First-principles data

tetragonal PbSe₂ (lead diselenide) (space group No. 140) by r2SCAN+rVV10 → ρ_calc 7.56 g cm⁻³, decomposition energy ΔEd (compound minus competing phases) 30 meV atom⁻¹, E_coh 3.25 eV/atom, density of states at the Fermi energy 0.01 per eV per atom
hexagonal Cd₄YBa (space group No. 191) by r²SCAN → ρ_calc 6.41 g cm⁻³, decomposition energy ΔEd (compound minus competing phases) -14 meV atom⁻¹, E_coh 2.13 eV/atom, density of states at the Fermi energy 0.67 per eV per atom
orthorhombic Fe₇Ge₄ (space group No. 63) by r²SCAN → ρ_calc 7.98 g cm⁻³, decomposition energy ΔEd (compound minus competing phases) 92 meV atom⁻¹, E_coh 4.35 eV/atom, density of states at the Fermi energy 0.54 per eV per atom
monoclinic Ti₅Ni₃Li₄O₁₆ (space group No. 10) by r2SCAN+U → ρ_calc 4.03 g cm⁻³, decomposition energy ΔEd (compound minus competing phases) 32 meV atom⁻¹
Sr3CaTi4O12 (space group Pm) by HSE06 → ρ_calc 4.87 g cm⁻³, decomposition energy ΔEd (compound minus competing phases) 9 meV atom⁻¹
orthorhombic BaTa₂O₆ (barium metatantalate) (space group No. 55) by r²SCAN → ρ_calc 7.93 g cm⁻³, decomposition energy ΔEd (compound minus competing phases) -47 meV atom⁻¹, E_coh 7.17 eV/atom; vs observed: BaTa2O6 (hexagonal, P6/mmm): density 7.65 g/cm³ (experimental density)
TiTaN (space group P4/nmm) by r²SCAN → ρ_calc 10.62 g cm⁻³, decomposition energy ΔEd (compound minus competing phases) 58 meV atom⁻¹, E_coh 7.06 eV/atom, density of states at the Fermi energy 0.40 per eV per atom
bcc iron (space group No. 229) by r2SCAN+rVV10 → ρ_calc 7.96 g cm⁻³, decomposition energy ΔEd (compound minus competing phases) 0 meV atom⁻¹, E_coh 4.92 eV/atom, density of states at the Fermi energy 0.72 per eV per atom; vs observed: density 7.86 g/cm³ (α (bcc)), cohesive energy 406 kJ/mol (enthalpy of atomisation)
ilmenite-type magnesium metagermanate (space group No. 148) by r²SCAN → ρ_calc 4.96 g cm⁻³, decomposition energy ΔEd (compound minus competing phases) 9 meV atom⁻¹, E_coh 5.16 eV/atom; vs observed: density 4.97 g/cm³ (ilmenite)
La4Si2I3 (space group P-3m1) by r2SCAN+rVV10 → ρ_calc 5.19 g cm⁻³, decomposition energy ΔEd (compound minus competing phases) 19 meV atom⁻¹, E_coh 4.73 eV/atom, density of states at the Fermi energy 0.34 per eV per atom
orthorhombic CdMg₂Se₃ (space group No. 36) by r2SCAN+rVV10 → ρ_calc 4.11 g cm⁻³, decomposition energy ΔEd (compound minus competing phases) 14 meV atom⁻¹, E_coh 3.39 eV/atom
rhombohedral Y₃Se₄ (space group No. 160) by vdW-DF-cx → ρ_calc 5.23 g cm⁻³, density of states at the Fermi energy 0.25 per eV per atom